DFT results

crystal; space group; case; functional; remark; result
Ti₃FeS₆; P3̄1c, trigonal; neutral iron on the titanium site (site 1 of 2), 40-atom cell; PBEsol+DMFT; -; "largest lasting moment of a d shell in the paramagnet 3.014 μB; largest instantaneous moment of a d shell 3.147 μB"
IrNi₅ (101̄0) surface; P6̄2m, hexagonal; 3.8 Å film; PBEsol+DMFT; -; "largest lasting moment of a d shell in the paramagnet 0.632 μB; largest instantaneous moment of a d shell 1.060 μB; mass enhancement of the quasiparticles 3.037"
ScZnCrO₄; Imma, orthorhombic; neutral chromium on the scandium site, 28-atom cell; PBEsol+DMFT; -; "largest lasting moment of a d shell in the paramagnet 2.921 μB; largest instantaneous moment of a d shell 3.063 μB"
B20 FeSi; -; -; PBEsol+DMFT; -; "largest lasting moment of a d shell in the paramagnet 0.280 μB; largest instantaneous moment of a d shell 1.601 μB"
chalcopyrite MgSiAs₂; I4̄2d, tetragonal; copper replacing silicon, 1 in 10; PBEsol+DMFT; -; "largest lasting moment of a d shell in the paramagnet 0.013 μB; largest instantaneous moment of a d shell 0.304 μB"
Rh₄NiZnIn₂; P4/mmm, tetragonal; tin replacing indium (site 2 of 2), 25% Sn; PBEsol+DMFT; -; "largest lasting moment of a d shell in the paramagnet 0.786 μB; largest instantaneous moment of a d shell 1.142 μB"
MgTiIrPt (100) surface; I4̄m2, tetragonal; 4.1 Å film; PBEsol+DMFT; -; "largest lasting moment of a d shell in the paramagnet 0.103 μB; largest instantaneous moment of a d shell 1.558 μB; mass enhancement of the quasiparticles 1.070"
CrSeI; P2₁/m, monoclinic; sulfur replacing selenium, 1 in 8; PBEsol+DMFT; -; "largest lasting moment of a d shell in the paramagnet 3.295 μB; largest instantaneous moment of a d shell 3.494 μB"
AlB2-type MoB₂; -; -; PBEsol+DMFT; -; "largest lasting moment of a d shell in the paramagnet 0.140 μB; largest instantaneous moment of a d shell 1.744 μB"
Ca3Fe3Si2SbO14; P321; -; PBEsol+DMFT; not the ground state; "largest lasting moment of a d shell in the paramagnet 4.700 μB; largest instantaneous moment of a d shell 4.728 μB"
MnRu₅Ga₄ (110) surface; P4/mmm, tetragonal; 8.4 Å film; PBEsol+DMFT; -; "largest lasting moment of a d shell in the paramagnet 3.644 μB; largest instantaneous moment of a d shell 3.807 μB"
Ni₂AuSn₂Sb₂; R3̄m, rhombohedral; -; PBEsol+DMFT; -; "largest lasting moment of a d shell in the paramagnet 0.055 μB; largest instantaneous moment of a d shell 0.958 μB; mass enhancement of the quasiparticles 1.128"
NiAuSn₂; Pmmn, orthorhombic; -; PBEsol+DMFT; -; "largest lasting moment of a d shell in the paramagnet 0.034 μB; largest instantaneous moment of a d shell 0.950 μB; mass enhancement of the quasiparticles 1.104"
LaNi₂O₄; C2/c, monoclinic; -; PBEsol+DMFT; -; "largest lasting moment of a d shell in the paramagnet 1.437 μB; largest instantaneous moment of a d shell 1.651 μB"
ZrMoO5; C2/c; Cl substituting for O (site 2 of 3), 1 in 20; PBEsol+DMFT; -; "largest lasting moment of a d shell in the paramagnet 0.842 μB; largest instantaneous moment of a d shell 1.663 μB"
η-Ti₄Cu₂O; -; chromium replacing titanium (6-fold site), 1 in 16; PBEsol+DMFT; -; "largest lasting moment of a d shell in the paramagnet 2.068 μB; largest instantaneous moment of a d shell 2.955 μB"
ilmenite-type LiNbO3; R-3; -; PBEsol+DMFT; -; "largest lasting moment of a d shell in the paramagnet 0.000 μB; largest instantaneous moment of a d shell 1.366 μB"
FeIr₂Pd (112̄0) surface; R3̄m, rhombohedral; 5.4 Å film; PBEsol+DMFT; -; "largest lasting moment of a d shell in the paramagnet 2.442 μB; largest instantaneous moment of a d shell 2.741 μB"
Co₄InS₈ (001) surface; F4̄3m, cubic; 9.6 Å film; PBEsol+DMFT; -; "largest lasting moment of a d shell in the paramagnet 0.203 μB; largest instantaneous moment of a d shell 1.375 μB; mass enhancement of the quasiparticles 1.234"
NiS₂ (100) surface; Pnnm, orthorhombic; 18.1 Å film; PBEsol+DMFT; -; "largest lasting moment of a d shell in the paramagnet 0.430 μB; largest instantaneous moment of a d shell 1.121 μB; mass enhancement of the quasiparticles 1.759"
YMn₂Ge₂ (100) surface; I4/mmm, tetragonal; 3.9 Å film; PBEsol+DMFT; -; "largest lasting moment of a d shell in the paramagnet 3.093 μB; largest instantaneous moment of a d shell 3.342 μB"
Ba₂CaRuO₆; I4/m, tetragonal; -; PBEsol+DMFT; not the ground state; "largest lasting moment of a d shell in the paramagnet 1.334 μB; largest instantaneous moment of a d shell 2.050 μB"
VCoGe; Pnma, orthorhombic; -; PBEsol+DMFT; -; "largest lasting moment of a d shell in the paramagnet 0.369 μB; largest instantaneous moment of a d shell 1.953 μB; mass enhancement of the quasiparticles 1.448"
MnP-type VS; -; -; PBEsol+DMFT; -; "largest lasting moment of a d shell in the paramagnet 0.439 μB; largest instantaneous moment of a d shell 1.900 μB; mass enhancement of the quasiparticles 1.530"
L10 CoPt; -; -; PBEsol+DMFT; -; "largest lasting moment of a d shell in the paramagnet 1.408 μB; largest instantaneous moment of a d shell 1.850 μB"
WMo₃Se₄Te₄; Pmm2, orthorhombic; tantalum replacing molybdenum (site 3 of 3), 1 in 6; PBEsol+DMFT; -; "largest lasting moment of a d shell in the paramagnet 0.213 μB; largest instantaneous moment of a d shell 1.785 μB"
LiNbO3-type MgTiO3; R3c; H substituting for O, 1 in 24; PBEsol+DMFT; -; "largest lasting moment of a d shell in the paramagnet 0.942 μB; largest instantaneous moment of a d shell 1.403 μB"
ScNbCo4; F-43m; neutral Nb-on-Sc antisite, 24-atom cell; PBEsol+DMFT; -; "largest lasting moment of a d shell in the paramagnet 0.298 μB; largest instantaneous moment of a d shell 1.768 μB"
FeCoNi₈; P4/m, tetragonal; -; PBEsol+DMFT; -; "largest lasting moment of a d shell in the paramagnet 2.505 μB; largest instantaneous moment of a d shell 2.741 μB"
SrNiCu2; R-3m; -; PBEsol+DMFT; -; "largest lasting moment of a d shell in the paramagnet 0.105 μB; largest instantaneous moment of a d shell 0.928 μB; mass enhancement of the quasiparticles 1.269"
Ta₂CrS₆; C2/m, monoclinic; two-dimensional (2D) nanosheet, 2 layers; PBEsol+DMFT; -; "largest lasting moment of a d shell in the paramagnet 2.725 μB; largest instantaneous moment of a d shell 3.048 μB"
HfMnSi; Pnma; -; PBEsol+DMFT; -; "largest lasting moment of a d shell in the paramagnet 1.503 μB; largest instantaneous moment of a d shell 2.391 μB"